{"compound": "LuInSi2O7", "space_group": "C2", "method": "LAK", "calculated bandgap energy [eV]": 4.06}
{"compound": "In2Sb2Se3Te3", "space_group": "Cm, no. 8", "method": "HSE06@PBE", "calculated bandgap energy [eV]": 0.47}